## amorphous SiO₂ with a surface OH density of 4.1 nm⁻², band of the O-H stretch of weakly hydrogen-bonded OH bonded to Hf and Si (one mode per cell) at the reacting site after the step (O)2HfCl2* + H2O → (O)2HfCl(OH)* + HCl (earlier: HfCl4 binds at O-H and loses Cl as HCl, then the grafted group loses Cl as HCl to another O-H), in-plane cell area of 1.5 nm²
rev-vdW-DF2 results
remark: one small patch, and a learned potential made the glass; the product may have lower forms
mean length of the bonds involved in the stretch: 0.982 angstrom